Simulation summary

amorphous InGaZnO4 of low density (5.24 g/cm³), O atom (bonded to 1 Ga and 2 Zn; 3.06 Å from the defect) at an O vacancy (charge +2; the missing O was bonded to 1 Ga and 3 Zn; nearest metals Zn at 1.8 Å, Ga at 2.0 Å, Zn at 2.8 Å, Zn at 2.8 Å and In at 3.5 Å); HSE06 on r2SCAN geometries (remark: such values missed their lab check; a learned potential made the glass; includes a lasting rearrangement of the glass); quadrupole coupling C_Q of ¹⁷O 4.92 MHz